First-principles data

La3GeSb (Cmcm) / r²SCAN+rVV10 / states at Fermi level with spin-orbit coupling 0.70 per eV per atom